Computed values

When the (110) surface of chalcopyrite CuBSe2 (I-42d) (7.4 Å film) is calculated with DFT-r2SCAN, the electron affinity is 3.93 eV.

We ran DFT-HSE06 on Ba<sub>2</sub>BiHgSb (1 0 0) (Cmc2<sub>1</sub>) (7.4 Å film) and found that its electron affinity is 2.69 eV.

When the (1 0 0) surface plane of scandium tantalum oxide ScTaO<sub>4</sub> (Pmn2<sub>1</sub>) (7.8 Å film) is calculated with DFT-r2SCAN, the electron affinity is 2.62 eV.

We ran sX-LDA on a (11-20) thin film of BRbS<sub>2</sub> (about 8 Å thick, with K for the outermost Rb) and found that its electron affinity is 1.33 eV.